Calculated properties

Formula & Symmetry & Case & Functional & Remark & Result \\
\hline
La8Pd2Se2S3O & C2/m & at 4.5 GPa & r2SCAN & - & longest distance from Se to its first shell of neighbours 3.118 Å; change in volume -5.253 % \\
MnPd4 & P-1 & +0.5% uniaxial strain along [010] & PBEsol & - & net magnetic moment 0.0 μB per atom \\
Pb2Mg4SSe5 & P3m1 & - & B3PW91 & - & calculated smallest direct gap 2.420 eV \\
Al4NP2As & Pm & - & r2SCAN & doubtful: the gap is so narrow that the bands may be inverted & hole mass (harmonic mean over directions) 0.361 m_e \\